First-principles data

HSE06-D3(BJ) on r2SCAN+rVV10 geometries run on a parallel bilayer of CdI2-type CaCl2 in AbC CaB stacking, sites lettered from the bottom, anions in capitals (remark: not checked against measurements; sensitive to the layer spacing, which this method didn't relax) finished: total energy relative to the AbC AbC-stacked bilayer = 81.89 meV per unit cell
HSE06-D3(BJ) on r2SCAN+rVV10 geometries run on bilayer of ZrSSe (S-Zr-Se from the bottom) in AbC BcA stacking, stacking written from the bottom layer up, anion sites capitalized (remark: not checked against measurements; sensitive to the layer spacing, which this method didn't relax) finished: total energy relative to the AbC AbC-stacked bilayer = 37.26 meV per unit cell
HSE06-D3(BJ) on r2SCAN+rVV10 geometries run on a parallel bilayer of GeI2 in AbC BcA stacking, sites lettered from the bottom, anions in capitals (remark: not checked against measurements; sensitive to the layer spacing, which this method didn't relax) finished: total energy relative to the AbC AbC-stacked bilayer = 9.38 meV per unit cell
HSE06-D3(BJ) on r2SCAN+rVV10 geometries run on SnSe2/CdCl2 heterostructure (SnSe2 bottom, CdCl2 top), layers parallel, midway between AbC AbC and AbC BcA stacking, site order bottom to top, uppercase = anion, coherently strained layers (remark: not checked against measurements; sensitive to the layer spacing, which this method didn't relax) finished: total energy relative to the AbC AbC-stacked bilayer = 19.44 meV per unit cell
r2SCAN+rVV10 run on ZrSSe-over-ZrSe2 heterostructure (S-Zr-Se upward) with a top-layer displacement of 1/6 along the long cell diagonal relative to AbC CaB stacking, bottom-up stacking notation with anions in capitals, lattice-matched by strain, the AbC AbC registry lies at 1/3 (remark: not checked against measurements) finished: total energy relative to the AbC AbC-stacked bilayer = 50.55 meV per unit cell, interlayer separation measured between the facing planes of atoms = 3.390 Å, ΔV (top vacuum − bottom vacuum) = -79.1 mV